## sapphire (aluminium oxide), defect pair of Ge on the Al site and an Al monovacancy, charge -1, spin 1/2, about C1 symmetry, nucleus: Ge with 6 O at 1.84 to 1.95 Å, part of the defect, 7.94 Å from the atom with the most spin
HSE06 results
remark: the isotropic part lacks core polarization
⁷³Ge hyperfine principal value A_1 (ordered by increasing magnitude): 0.10 MHz
⁷³Ge hyperfine principal value A_2 (ordered by magnitude): 0.15 MHz
largest-magnitude principal value of the ⁷³Ge hyperfine tensor: 0.15 MHz

## zinc-blende SiGe, Ag on the Si site, an ordered alloy, charge +1, spin 1, about Cs symmetry, nucleus: Ge with 3 Si at 2.38 to 2.39 Å and 1 Ag at 2.52 Å, with the most spin
HSE06 results
remark: the isotropic part lacks core polarization
⁷³Ge hyperfine principal value A_1 (ordered by increasing magnitude): -13.5 MHz
⁷³Ge hyperfine principal value A_2 (ordered by magnitude): -14.0 MHz
largest-magnitude principal value of the ⁷³Ge hyperfine tensor: -37.7 MHz

## α-quartz GeO2 in P3121, Mg on Ge's site, charge +2, spin 2, about C1 symmetry, nucleus: Ge with 4 O at 1.72 to 1.82 Å, 3.42 Å from the atom with the most spin
HSE06 results
remark: a lower, rearranged state exists; the ground state is unsure; the isotropic part lacks core polarization
⁷³Ge hyperfine principal value A_1 (ordered by increasing magnitude): 4.17 MHz
⁷³Ge hyperfine principal value A_2 (ordered by magnitude): 4.26 MHz
largest-magnitude principal value of the ⁷³Ge hyperfine tensor: 4.46 MHz

## diamond-cubic germanium in Fd3̄m, No. 227, interstitial vanadium atom, at the measured lattice, charge +2, spin 3/2, about Td symmetry, nucleus: Ge with 4 Ge at 2.45 to 2.52 Å and 1 V at 2.86 Å, 2.86 Å from the atom with the most spin, mean of 6 alike
HSE06 results
remark: the isotropic part lacks core polarization
⁷³Ge hyperfine principal value A_1 (ordered by increasing magnitude): 0.80 MHz
⁷³Ge hyperfine principal value A_2 (ordered by magnitude): 1.47 MHz
largest-magnitude principal value of the ⁷³Ge hyperfine tensor: -2.03 MHz